First-principles data

Cs2HfIBr5 in I4mm by r2SCAN shifted to the HSE06 gap with spin–orbit coupling => refractive index at long wavelengths 1.91, electronic permittivity 3.65, refractive index at 589 nm 1.98, birefringence at long wavelengths 0.030, birefringence at 589 nm 0.042, Abbe number 18
K3Ti2Br9 in P21 by r2SCAN+U+rVV10 shifted to the HSE06 gap => refractive index at long wavelengths 1.87, electronic permittivity 3.51, refractive index at 589 nm 1.95, birefringence at long wavelengths 0.025, birefringence at 589 nm 0.037, onset of direct absorption at 1 per μm 2.65 eV